With r2SCAN+rVV10, we obtain for a free-standing (101) slab of polar orthorhombic (Pca21) HfO₂ with 8 cation layers (polar axis c, with 1 × (Cl⁻ added on the positive face and H⁺ added on the negative face) per 36 Å² cell) (remark: not checked against measurements) a surface energy σ (mean of both faces, relative to the crystal and free HCl at 0 K) of 1.5 J m-2, an E_rel w.r.t. monoclinic P21/c bulk and HCl(g) at 0 K of 461.0 meV per cation, a relative energy of the parent bulk polymorph, referenced to bulk monoclinic P21/c of 44.8 meV per cation and an adsorption energy ΔE_ads of HCl on the bare slab, normalized per pair of surface charges added (negative if stabilizing) of -4.107 eV.

Calculations on a free-standing (010) slab of polar orthorhombic (Pca21) ZrO₂ with 6 cation layers (polar axis c, with 1 × (O replaced by NH) on each face per 27 Å² cell) with r2SCAN+rVV10 (remark: not checked against measurements) yield a surface energy σ (mean of both faces, relative to the crystal and free NH3 and H2O at 0 K) of 2.8 J m-2, a total energy referenced to the monoclinic (P21/c) bulk crystal and isolated NH₃ and H₂O at T = 0 K of 825.2 meV per cation, a relative energy of the parent bulk polymorph, referenced to bulk monoclinic P21/c of 34.8 meV per cation and a reaction energy relative to the bare film per O replaced by NH, with NH₃ consumed and H₂O released (negative if favorable) of 1.240 eV.

Calculations on an m-Hf₀.₅Zr₀.₅O₂ (001) slab in vacuum (P21/c, 6 cation layers) (Hf and Zr in alternate planes, at +3% biaxial strain, bare) with PBEsol on r2SCAN+rVV10 geometries (remark: not checked against measurements) yield a surface energy σ (mean of both faces, relative to the equally strained crystal) of 1.6 J m-2, a formation energy from unstrained monoclinic (P21/c) bulk of 553.8 meV per cation, an excess energy of the equally strained parent bulk over the zero-strain bulk monoclinic polymorph (P21/c) of 81.2 meV per cation and an absolute vacuum-level difference between the two surfaces of 0.02 eV.